compound & case & functional & remark & defect charge stable across the Si bandgap [e] \\
\hline
N dangling bond (backed by two Si) with O in place of the N near the interface of nitrided SiO2 on Si(110) & at a depth of 0.2 Å in the Si from interface 2 & DFT (r2SCAN) & one site in one model; shallow levels aren't counted & 0.00 \\